Simulation summary

Calculations on fluorine interstitial at the 30-degree Si-core basal-plane Shockley partial in SiC (space group P6<sub>3</sub>mc) (4H polytype, Burgers vector 1/3⟨1-100⟩, line along ⟨11-20⟩, glide plane (0001), core structure: glide set, with its core atoms paired along the line, one defect per 12.3 Å of line) with r²SCAN yield a distance from F to its nearest atom (at the core, charge +1) of 1.66 Å, a Löwdin charge of F (at the core, charge +1) of -0.41 e, a distance of its best site from the core's centre (charge +1) of 0.3 Å and an excess Voronoi volume of its best site in the clean core (charge +1) of 5.3 %.